According to rev-vdW-DF2, ordered SbGaS0.5Se2.5 [#8] has a volumetric mass density of 5.476 g/cc, an average nearest-neighbour interatomic distance of 2.622 Å, a unit-cell parameter a of 19.72 Å, a length of lattice vector b of 3.783 Å, a c lattice constant of 6.898 Å and an interaxial angle β in the conventional cell of 107.4 degrees.
According to PET-OMAD-S (machine-learned potential), Ag2CdCa3Ga2S8 [#1] (at 8 GPa) has a cell volume per atom of 18.4 Å^3/atom.